Calculated properties

## PbCr2O5 (P2_1/m, #11)
HSE06 results
remark: not the ground state
calculated band gap: 2.46 eV

## TiMnPd6 (P4/mmm, #123)
PBEsol results
remark: without LO-TO splitting
highest zone-center phonon frequency: 225 cm-1

## MgHf3C (Pm-3m, #221)
PBEsol results
remark: without LO-TO splitting
highest zone-center phonon frequency: 611 cm-1

## Ra2Sr2SiGe (P-4m2, #115)
PET-MAD-S 1.6 (machine-learned potential) results
volume: 41.4 Å³/atom